compound; case; functional; remark; result
gaseous Co(EtCp)2; -; PBE0-D3(BJ); a ground state's spin is unsure; "minimum Co–C distance between the central atom and the ligands 2.071 Å; maximum cobalt-carbon bond distance, central atom to ligand 2.134 Å; net atomic charge of the central Co (IAO analysis) 0.92 e; Q_Bader(Co), central atom 0.74 e"
non-crystalline SiO2 with 4.1 surface OH groups per square nanometer; "reaction O-H* + HfCp(NMe2)3 → O-Hf(C5H5)(NMe2)2* + HNMe2 (HfCp(NMe2)3 = (cyclopentadienyl)tris(dimethylamido)hafnium) at a full inhibitor layer of (dimethylamino)trimethylsilane (bound by SiMe3(NMe2) + H* → SiC3H9* + C2H7N; 2.8 per nm²), simulation cell cross-section 1.45 nm²"; optB88-vdW//r2SCAN+rVV10; "not checked against measurements; a spectator ligand has slipped on or left its metal; one patch of a glass that a learned potential made; the slab has a lower form"; energy of the adsorbed products relative to the separated reactants 0.88 eV
pseudomorphic Ru on Ag(110); -; PBEsol; "the same calculation in r2SCAN+rVV10 missed its lab check on wetting; two layers have merged into one denser, buckled layer"; ΔE per atom for adding monolayer 3 from unstrained bulk metal 0.38 eV
bare Si(100), with buckled dimers (p(2×2)); one impact of a neutral 25 eV Cl atom, incident along the normal, aimed at a point 0.1 Å from the highest Si atom, on a line that passes 0.10 Å from Si at the top and 1.82 Å from Si 1.4 Å below the top, slab at 0 K, at the moment of the greatest force on the projectile; r2SCAN; "not checked against measurements; one trajectory, not a mean"; potential energy relative to the slab at rest and the projectile at infinity 9.44 eV
amorphous Ga2O3; O atom (bonded to 3 Ga at 1.81 to 1.96 Å), defect-free, melt-quenched sample 1; r2SCAN; "such values missed their lab check; a learned potential made the glass"; "NQCC C_Q for ¹⁷O 6.06 MHz; quadrupolar asymmetry 0.25"
the reaction MoOCl4* + Si* → MoOCl3* + SiCl* on Si-terminated Mo3Si(110); -; RPBE//rev-vdW-DF2; -; activation barrier from reactants adsorbed at infinite separation 0.49 eV
single Rh atom adsorbed on Mo(110); -; r2SCAN+rVV10; this method missed its lab check on metal adatoms; atomic adsorption energy with respect to the isolated atom (negative means binding) -6.005 eV
Si36F8O68 model of FSG (SiOF) containing 7 atom % F; one He atom, lowest-energy solute site in one amorphous cell, centred 3.17 Å from the nearest atom of the solute-free host, minimum solute–host separation r(He–O) = 3.18 Å; r2SCAN+rVV10; "not checked against measurements; the glass is a bond-switching model"; "solution energy (relative to the free gas, negative if bound) -0.05 eV; zero-point energy correction to the solution energy 0.01 eV"
gaseous SiEt(NMe2)3; name: tris(dimethylamino)(ethyl)silane; binary-encounter-Bethe (BEB) theory on Hartree-Fock orbitals with an ωB97M-V threshold; not checked against measurements; "total electron-impact ionization cross section Q_ion(50 eV) 29.4 Å²; total electron-impact ionization cross section Q_ion(70 eV) 31.4 Å²; total electron-impact ionization cross section Q_ion(100 eV) 30.7 Å²; total electron-impact ionization cross section Q_ion(200 eV) 24.4 Å²; total electron-impact ionization cross section Q_ion(500 eV) 14.3 Å²; total electron-impact ionization cross section Q_ion(1000 eV) 8.67 Å²"
an O vacancy in amorphous Ga-Zn oxide (Ga:Zn = 5:1); 174-atom sample no. 1; HISS + transition-state theory with r2SCAN prefactors; "a learned potential made the glass; not checked against measurements; corrected for the glass's own relaxation; a lower path may be missing"; "base-10 logarithm of the defect diffusivity in cm²/s at 100 °C in the +2 charge state -31.0; base-10 logarithm of the defect diffusivity in cm²/s at 200 °C in the +2 charge state -24.8; base-10 logarithm of the defect diffusivity in cm²/s at 300 °C in the +2 charge state -20.8; base-10 logarithm of the defect diffusivity in cm²/s at 400 °C in the +2 charge state -18.0"
CoSi(100) slab with one O atom substituted at the Co site 4.3 Å below its Co/Si-terminated surface; relaxed O position: off-site; rev-vdW-DF2; "this method missed its lab check on pure metals; the clean slab may be magnetic"; substitution energy with O referenced to gas-phase H2O minus H2 and Co to ferromagnetic bulk Co 2.92 eV
melt-quenched amorphous InGaZnO4 (quench rate 270 K/ps); "Ga atom (bonded to 4 O; 3.24 Å from the defect) at interstitial H (charge -1; as H on metal; nearest metals In at 1.7 Å, Zn at 3.0 Å, Ga at 3.2 Å, Zn at 3.4 Å and Zn at 3.5 Å)"; HSE06 on r2SCAN geometries; "such values missed their lab check; a learned potential made the glass; usually not the lowest form at this charge"; nuclear quadrupole coupling constant C_Q of ⁷¹Ga 15.3 MHz
Hf(NMe2)4 adsorbed on fluorinated monoclinic HfO2(001), with 7.6 bridging F per nm²; not dissociated, surface concentration 0.95E14 cm-2; ωB97M-V//r2SCAN+rVV10; "not checked against measurements; one of several forms of this termination; the surface is metastable, as it has a lower form"; E_slab+ads − E_slab − E_ads,free -3.87 eV
the gas-phase dissociative electron attachment e⁻ + SiH2(nBu) → SiH2⁻ + nBu; -; ωB97M-V//ωB97X-D3(BJ); not checked against measurements; thermochemical threshold Eth(0 K) 1.52 eV
gas-phase reaction BMe2(SiCl3) → BMe2 + SiCl3; -; ωB97M-V//PBE0-D3(BJ); not checked against measurements; "BDE at 298 K 380.0 kJ/mol; ΔG (298 K, 1 bar) 330 kJ/mol; ΔG (500 K, 1 bar) 294 kJ/mol; ΔG (700 K, 1 bar) 258 kJ/mol"
β-phase Si3N4 (0001) surface functionalized with OH at 6.0 groups/nm² and NH at 6.0 groups/nm²; "etch step (*N)SiF3 + H2O(g) → *NH + SiF3(OH)(g) (H2O breaking the last Si-N back bond; once the site has reacted with 2 HF), supercell cross-section 1.50 nm²"; transition-state theory on r2SCAN+rVV10; "this method missed its lab check on barriers; the surface is metastable, as it has a lower form"; "common logarithm of the rate in s⁻¹ per empty site for crossing the barrier from the gas at 1 Torr and 25 °C -12.0; common logarithm of the rate in s⁻¹ per empty site for crossing the barrier from the gas at 1 Torr and 250 °C -6.2; common logarithm of the rate in s⁻¹ per empty site for crossing the barrier from the gas at 1 Torr and 600 °C -3.0; log10 of the forward rate constant (s⁻¹) at 25 °C, starting from the adsorbed reactant -11.1; log10 of the forward rate constant (s⁻¹) at 250 °C, starting from the adsorbed reactant -1.3; log10 of the forward rate constant (s⁻¹) at 600 °C, starting from the adsorbed reactant 3.8"
an N vacancy near the interface of Al2O3 on Al0.25Ga0.75N(0001); 4.0 Å into the Al0.25Ga0.75N from interface 1, the Ga face, (0001), of Al0.25Ga0.75N against Al2O3, at a site bonded to 2 Al + 2 Ga, Fermi level at the VBM of Al0.25Ga0.75N, against N2 molecules; r2SCAN; "one site in one model; not checked against measurements"; "formation energy for a defect charge of +3 2.45 eV; formation energy for a defect charge of +2 2.46 eV; formation energy for a defect charge of +1 2.53 eV; formation energy for a defect charge of 0 5.18 eV; formation energy for a defect charge of -1 8.19 eV"
wurtzite AlN with 4.17% Ga and 4.17% Y on the cation sublattice; 0 GPa, Al44Ga2Y2N48 quasirandom supercell, single configuration, one polar domain; HSE06; the same calculation in r2SCAN+rVV10 missed its lab check; "piezoelectric coefficient d33 6.1 pm/V; piezoelectric coefficient d31 -2.5 pm/V; piezoelectric coefficient d15 -3.1 pm/V; d33,f of a substrate-clamped film along the c axis 4.44 pm/V"
reaction SiCl3CH3* → SiCl2CH3* + Cl* on Si-terminated ZrSi2(021) (axes c < a < b); -; RPBE//rev-vdW-DF2; not checked against measurements; energy change of the surface reaction, each species adsorbed on its own -0.94 eV
vapor-phase elimination of atomic Cl from LaCl3(PH3) to give LaCl2(PH3); -; PBE0-D3(BJ)//ωB97X-D3(BJ); not checked against measurements; 0 K bond dissociation energy 5.34 eV
gaseous di-sec-butylamine (HNsBu2); N atom (bonded to H and 2 C), isolated molecule; r2SCAN+rVV10; -; "r(N-H) 1.01 Å; N-C bond length (min) 1.46 Å; d_max(N–C) 1.47 Å"
reaction Al(Me-amd)(CH3)* → Al(CH3)* + Me-amd* on Ni(111); Me-amd: N,N'-dimethylacetamidinate; r2SCAN+rVV10//rev-vdW-DF2; this method puts whole depositions too far uphill; energy change of the surface reaction, each species adsorbed on its own 0.11 eV
dissociation of adsorbed SiClCH2CHCH2 into adsorbed SiCH2CHCH2 and an adsorbed Cl atom on Si-terminated PtSi(011) (axes b < a < c); -; harmonic transition-state theory on optB88-vdW//rev-vdW-DF2; "the same calculation in rev-vdW-DF2 missed its lab check on barriers; the barrier may be far too high, as the path may not begin at the reactant's lowest pose"; "log10 kf(200 °C) in s⁻¹ 5.8; log10 kf(300 °C) in s⁻¹ 7.0; log10 kf(400 °C) in s⁻¹ 7.8; lg(k_rev/s⁻¹) at 300 °C, site-normalised, unit coverages 5.7"
the reaction Al(CH3CH(CH2)CH3)2(CH2CHCH2)* → Al(CH3CH(CH2)CH3)(CH2CHCH2)* + CH3CH(CH2)CH3* on Al/Rh-terminated RhAl(110); -; RPBE//rev-vdW-DF2; no saddle was found on the path; Ea,app along the proposed path (gas-phase reactant as reference) -0.47 eV